Calculated properties

Crystal	Functional	Hole eff. mass (directional harmonic avg.) [m₀]
hexagonal molybdenum(IV) telluride	LDA (VWN)	1.500